DFT (r2SCAN) predicts that Ni4Mn3Zr2 (space group C2/m) has a volume of 13.9 Å3/atom.

DFT (r2SCAN) gives Ca2SrBN3 (space group P4/mmm) a calculated bandgap of 0.49 eV.